DFT results

r2SCAN run on ZrCuGeAs (P4/nmm), Si_Ge defect, 25% Si substitution finished: density of states within about 0.4 eV of the Fermi level = 0.192 states/eV per atom
r2SCAN+rVV10 run on SbVS4 (P2/m), sheet, 3 layers finished: work function = 5.79 eV
PBEsol run on W3RhB3 (Cmcm), neutral V_W defect (4-fold site), 42-atom cell, μi = μi(pure element) finished: formation energy = 2.40 eV
LDA run on Zr6AlTe2 (P31m), Br_Te defect, 1 in every 6 substituted (remark: doubtful: it includes the strain energy of another functional's geometry) finished: substitution energy = 0.99 eV